Calculated properties

When LiTl2GaI4 (P2/m) is calculated with r2SCAN+rVV10, the conduction-band effective mass is 0.33 m_0.